| Crystal | Space group | Case | Method | Remark | Result |
|---|---|---|---|---|---|
| Ag4SnSb | P4mm | - | rMS-RPBEl | - | electronic density of states near the Fermi level (within about 0.4 eV) 0.309 states/eV per atom |
| InAl2NP2 | No. 44 | - | PET-OMat-S (machine-learned potential) | - | E_form -0.55 eV per atom |
| ScPdGaAl4 | No. 123 | - | HSEsol+SOC | - | cell volume per atom 16.7 Å3/atom |
| Cs2K2ZnSb2 | No. 166 | - | DFT-PBEsol | - | elastic Debye temperature θ_D 124.9 K |
| ScTi5W2Zn4 | No. 139 | - | DFT (LDA) | - | electronic density of states near the Fermi level (within about 0.4 eV) 0.968 states/eV per atom; spin polarization near E_F -0.67 %; maximum atom-resolved spin moment 0.297 μB |
| CsNaSeF6 | No. 149 | (0001) biaxial strain, ε_∥ = +2%, ε_⊥ = 0 | DFT-r2SCAN | - | nearest-neighbor distance averaged over all atoms 2.118 Å; shortest center-to-vertex distance in the Cs coordination polyhedron 3.052 Å; maximum first-shell Cs–neighbour separation r_max 3.052 Å |
| L12 TaCo3 | Pm-3m | +2.4% biaxial strain in the (111) plane | DFT-PBEsol | - | lowest optical-branch frequency at the BZ center (negative for an imaginary mode) 157.9 1/cm |
| LaLuCo2Si2 | No. 74 | uniaxially strained by +1.2% along [100] | DFT-HSE06 | doubtful | computed minimum direct band gap 0.564 eV |
| LuGa2AlO6 | No. 148 | - | DFT (LDA) | - | hole eff. mass (directional harmonic avg.) 2.109 m_e |
| Zr2TiSe4Te2 | No. 12 | - | rVV10 | without LO-TO splitting | maximum zone-center phonon frequency (no LO-TO splitting) 247 1/cm |
| ZrIrCoAl | F-43m | - | DFT (LDA) | - | electronic density of states near the Fermi level (within about 0.2 eV) 0.616 states/eV per atom; average Fermi velocity 3.109 10⁵ m/s; spin polarization near E_F -4.25 %; maximum atom-resolved spin moment 0.700 μB |
| MgAlIn2 | F222 | - | DFT-r2SCAN | doubtful: the k-mesh, or the interpolation on it, may be too coarse | nearest-neighbor distance averaged over all atoms 3.062 Å |